Calculated properties

hybrid DFT (HSE06) gives Sn replacing Pb (Sn_Pb) (site 4 of 4) in Pb7STe6 [C2/m, No. 12] (1 in 21) a substitutional energy of 0.41 eV. hybrid DFT (HSE06) predicts that Bi substituting for V (site 1 of 3) in HfV3O8 [Pmmm] (1 in 9) (remark: doubtful: it includes the strain energy of another functional's geometry) has a substitutional energy of 6.73 eV. hybrid DFT (HSE06) gives In substituting for Ag in Mg4La5Ag [P4/mmm] (1 in 4) a substitutional energy of -0.63 eV. hybrid DFT (HSE06) gives Cl replacing Se (Cl_Se) (next to 3 Cd and 1 Hg) in Hg3Cd4S5Se2 [Cm, No. 8] (1 in 6) a substitutional energy of 0.11 eV.